formula, symmetry, case, theory, remark, result
O_i in a-In-Zn-O (In:Zn = 2:1), -, "site in which it sits as a peroxide ion with charge 0, the two O atoms having In neighbours at 2.21, 2.27, 2.27 Å and at 2.09, 2.36, 2.64 Å respectively", r2SCAN, "a learned potential made the glass; not checked against measurements, and a related check on crystals missed; a single hole may be bound too weakly; one site in one model; includes a lasting rearrangement of the glass", transition level below conduction band (0/-1) 0.77 eV; transition level below conduction band (-1/-2) 0.56 eV; transition level above valence band (0/-1) 0.17 eV; transition level above valence band (-1/-2) 0.39 eV
oxygen vacancy in amorphous gallium–zinc oxide (Ga:Zn atomic ratio 1:1), -, "N = 162 atoms, sample 4", r2SCAN, a learned potential made the glass; not checked against measurements; the RPA puts such levels lower in energy; corrected for the glass's own relaxation, "transition level below conduction band (+2/0, between each charge's most stable site) -0.08 eV"
interstitial O in amorphous InGaZnO4, -, "at a site where it rests at charge 0 as a peroxide ion, with O bonded to Ga at 1.87 Å, Zn at 2.24 Å, and O bonded to Zn at 2.02 Å, Zn at 2.17 Å, In at 2.31 Å", r2SCAN, "a learned potential made the glass; not checked against measurements, and a related check on crystals missed; a single hole may be bound too weakly; one site in one model; includes a lasting rearrangement of the glass", transition level below conduction band (0/-1) 0.80 eV; transition level above valence band (0/-1) 0.74 eV
body-centered tetragonal NbO2, I41/a, "H_O, Wyckoff position 16f, coordinated by 3 Nb at 2.04 Å on average", HSE06, a lower state may be missing; may be too shallow; a charge may not be stable; this method missed its lab check, transition level below conduction band (0/-1) 0.15 eV
Cd on B's site in free-standing monolayer h-BN, -, -, HSE06, the conduction band edge is a weakly bound state; a charge is only barely stable; such values missed their lab check, transition level below conduction band (+1/0) 5.55 eV
O_i in a-Ga-Zn-O (Ga:Zn = 1:2), -, "at a site where it rests at charge 0 as a peroxide ion, with O bonded to Ga at 1.97 Å, Zn at 2.29 Å, and O bonded to Zn at 2.05 Å, Ga at 2.11 Å, Zn at 2.21 Å", HISS, "a learned potential made the glass; not checked against measurements, and a related check on crystals missed; a single hole may be bound too weakly; one site in one model", transition level below conduction band (0/-1) 0.95 eV; transition level below conduction band (-1/-2) 2.24 eV; transition level above valence band (0/-1) 2.75 eV; transition level above valence band (-1/-2) 1.46 eV
single F-for-O substitution in an amorphous oxide with cation composition In:Ga:Zn = 1:3:6, -, "O site, d(O–Zn) = 1.92, 1.97 Å, d(O–Ga) = 2.03 Å and d(O–In) = 2.23 Å in the defect-free cell", HSE06 (relaxed in HSE06), "a learned potential made the glass; not checked against measurements; one site in one model; one of its charges may have a lower form; the ion has left its site, so it's more like an interstitial near a neutral vacancy; a lower form of another sort isn't counted", transition level below conduction band (+1/-1) -0.38 eV
oxygen vacancy in amorphous indium–scandium oxide (In:Sc atomic ratio 5:1), -, "mean value for 3 oxygen sites, each 4-fold coordinated by indium", HSE06, a learned potential made the glass; not checked against measurements; the RPA puts such levels lower in energy; leaves out sites that trap nothing; at some sites another trap is over 1 eV lower, "transition level below conduction band (+2/0) -0.09 eV; transition level below conduction band (+2/0, after any downhill hop at each charge) -0.28 eV; transition level below conduction band (+2/0, with both charges kept at one site) 0.00 eV"